Within r2SCAN+rVV10, Mg2CdTeSe2 in P3m1 is found to have a net spin moment of 0.00 μ_B/atom.
Within DFT (r2SCAN), a (10-11)-oriented CaZn2F6 surface in P-31m is found to have an E_surf of 0.56 J/m2.
Pd13Hg3 in I4/mmm was studied in DFT (r2SCAN), where its crystallographic density D_x equals 13.03 g/cm³, its decomposition energy ΔE_d (compound minus competing phases) equals 4 meV per atom, its cohesion energy equals 3.54 eV/atom and its DOS(E_F) equals 0.98 per eV per atom.
Within r2SCAN+rVV10, the (31-1) surface of SbTeSe3 in P21/m (remark: perhaps lowered by a distortion) is found to have an E_surf of 0.19 J/m2.
Within DFT (r2SCAN), Fe2B2O5 (iron pyroborate) in P-1 is found to have a shear modulus μ of 38 GPa and a Young's modulus of 103 GPa.
RaB2O4 in Pbcn was studied in DFT (r2SCAN), where its calculated VBM–CBM gap equals 4.80 eV.
GdCuGe in P63/mmc was studied in DFT (r2SCAN), where its crystallographic density D_x equals 8.29 g/cm³, its decomposition energy ΔE_d (compound minus competing phases) equals -64 meV per atom, its cohesion energy equals 4.65 eV/atom and its DOS(E_F) equals 0.29 per eV per atom.
ordered Ge0.25Si0.75 in P-4m2 was studied in an optimally tuned hybrid (PBE-based, with a spin-orbit correction), where its calculated E_g^dir − E_g (optimally tuned hybrid) equals 0.28 eV.
FePt15Se16 in Fmm2 was studied in DFT (r2SCAN) (remark: the magnetic order is undecided), where its maximum atomic magnetic moment μ_max equals 3.38 μ_B and its net magnetization equals 0.07 T.
Within r2SCAN+rVV10, 2H-LiNbS2 in P63/mmc is found to have a ΔE_f of -1.52 eV/atom.
Al in an interstitial position in orthorhombic zinc germanium nitride was studied in the study of a defect (r2SCAN, against HSE06's band edges), where its E_form (mid-gap Fermi level, growth conditions favoring the defect) equals 5.44 eV and its formation energy of the interstitial with the Fermi level at midgap, referenced to the pure element equals 2.85 eV.
BaGa in R-3m was studied in DFT (r2SCAN), where its net spin moment equals 0.00 μ_B/atom.
A single oxygen impurity atom in ordered Zr0.5Ti0.5C in R-3m was studied in DFT (r2SCAN), where its C-site substitutional solution enthalpy of O equals -5.73 eV, its heat of solution of oxygen on the carbon sublattice at the solubility limit equals -0.31 eV and its O_C defect relaxation volume ΔV_rel equals -0.7 Å3.
Within DFT (r2SCAN), a (120)-oriented V5Si4 surface in Pnma is found to have an E_surf of 2.14 J/m2.
Within DFT (r2SCAN), HgCd2 in I4/mmm is found to have a K_0 of 49 GPa.
chalcopyrite silver gallium sulfide in I-42d was studied in r2SCAN+rVV10, where its ΔE_f equals -0.62 eV/atom. When it is measured, the formation enthalpy is -302.8 kJ/mol (298 K, EMF).
Within DFT (r2SCAN), Zr12V12C17 in C2/m (spin-restricted) is found to have a ΔE_f of -0.78 eV/atom.
Within r2SCAN with independent particles and HSE06's gap, monoclinic zirconia in P21/c (gap: HSE06, wavelength: 589, thickness: 500) is found to have a polarization-dependent absorption edge shift of 0.56 eV, an absorption coefficient at 589 nm of 0.00 per μm, a theoretical maximum solar cell efficiency for a film 500 nm thick of 0.0 %, a high-frequency dielectric constant ε_∞ in the independent-particle approximation of 4.47 and an Abbe number (ν_d) of 39.4. Experiment gives ZrO2 (phase not stated) an electronic permittivity of 4.8 (refractive index squared).
PtAs2 in Pa-3 was studied in DFT (r2SCAN), where its crystallographic density D_x equals 10.56 g/cm³, its decomposition energy ΔE_d (compound minus competing phases) equals -327 meV per atom and its cohesion energy equals 4.39 eV/atom. Measurements on it find a density of 10.58 g/cm³ (sperrylite, 298 K).
Within DFT (r2SCAN), CaAcTl2 in Fm-3m is found to have a K_0 of 41 GPa.
Within DFT (LDA), a (321)-oriented Ti2Si surface in I4/mcm is found to have an E_surf of 2.70 J/m2.
Within r2SCAN+rVV10, AgS2 in P21/c is found to have a ΔE_f of 0.05 eV/atom.
Within r2SCAN+rVV10, SrIn2As2 in P63/mmc is found to have an average volume per atom of 28.1 Å^3/atom.
Mg16Ti7SnO32 in C2 was studied in r2SCANh, where its average volume per atom equals 10.7 Å^3/atom.